Simulation summary

* HgNb4 [I4/mmm]: GGA-PBEsol Allen–Dynes logarithmic average frequency 11.3 meV, clean-limit London penetration depth 57 nm, intrinsic coherence length ξ0 30 nm, relative spread of the superconducting gap Δk across the Fermi surface 52 %, twice the first moment of the Eliashberg function α²F(ω) 256 meV², clean-limit depairing current density 102 MA/cm²
* H4Li4PdPt3 [P4mm]: vdW-DF-cx magnetic moment 0.00 μB per atom
* LiMgPdAl [R-3m]: r²SCAN volume per atom 15.2 Å3/atom
* YPdSi [Pnma]: a learned potential, at 300 K with vibrations, on a structure that the potential relaxed and DFT didn't V(300 K) from an ML potential including phonons 18.57 Å3/atom
* Te3Th [P21/m]: r²SCAN+rVV10 conduction-band density of states effective mass 1.23 m₀, minimum directional electron effective mass 0.12 m₀, m*e along the heaviest axis 7.47 m₀, splitting between the lowest and next conduction bands at the conduction band minimum 0.37 eV, density of states effective mass of holes mdh 1.93 m₀, hole effective mass in the lightest direction 0.88 m₀
* As2Ba2Hg [Pmma]: r²SCAN+rVV10 volume per atom 32.7 Å3/atom
* Ca2CdPt2 [Immm]: r²SCAN+rVV10, from the optical spectrum plasma frequency of the conduction electrons 5.08 eV
* HgHCO3 [P-1]: HSE06+D3 magnetic moment 0.00 μB per atom